Computed values

| Crystal | Space group | System | Theory | Result |
|---|---|---|---|---|
| CrNbPt5 | C2/m | - | r2SCAN | density 17.32 g/cm3; decomposition energy ΔEd (compound minus competing phases) 54 meV atom⁻¹; atomization energy per atom 6.01 eV atom⁻¹; DOS at EF 0.60 per eV per atom |
| B3Mo2O9Sc | P-3c1 | double counting: following, bands: r2scan, kelvin: 600 | r²SCAN+DMFT at 600 K, paramagnetic | DMFT band gap in the paramagnetic phase 2.6 eV; maximum persistent local magnetic moment along one axis in the paramagnetic state (DMFT) 2.86 Bohr magnetons; largest instantaneous local magnetic moment along one axis from DMFT 3.00 Bohr magnetons |
| Cr2W | I4/mmm | - | r2SCAN | highest magnetic moment on any atom 1.60 Bohr magnetons; Js 0.00 T; abs(P(EF)) 0.00 %; energy gain of the FM state over the most stable alternative spin configuration -75 meV per magnetic atom |
| Cu2ZrGeO6 | C2/m | - | r2SCAN | density 5.15 g/cm3; decomposition energy ΔEd (compound minus competing phases) 55 meV atom⁻¹; atomization energy per atom 5.37 eV atom⁻¹ |